DFT results

Calculations on one CO2 molecule in amorphous SiOCN with 11 at.% H (Si40O40N18C10H14 model) with transition-state theory on rev-vdW-DF2 on r2SCAN+rVV10 geometries (remark: not checked against measurements; the glass is a bond-switching model; may hold only below about 10^3 Pa; for the intact gas, which may also react with the glass; uncertain by an order of magnitude or more; a real film may be far more permeable) yield a log10 permeability in mol/(m s Pa) at 25 °C (dilute-gas limit, median of 5 cells) of -29.5.
Calculations on one NH3 molecule in organosilica glass (SiCOH) with Si:CH3 = 3:2 (model composition Si27C18O45H54) with transition-state theory on rev-vdW-DF2 on r2SCAN+rVV10 geometries (remark: not checked against measurements; the glass is a bond-switching model; uncertain by an order of magnitude or more; a real film may be far more permeable; in some cells a lower path may be missing, or what the saddle joins is unconfirmed, or the barrier is only a lower bound for its path, or the top is approximate, as no saddle converged) yield a log10 permeability in mol/(m s Pa) at 25 °C (dilute-gas limit, median of 5 cells) of -17.0, a log10 permeability in mol/(m s Pa) at 200 °C (dilute-gas limit, median of 5 cells) of -16.2 and a log10 permeability in mol/(m s Pa) at 400 °C (dilute-gas limit, median of 5 cells) of -15.7.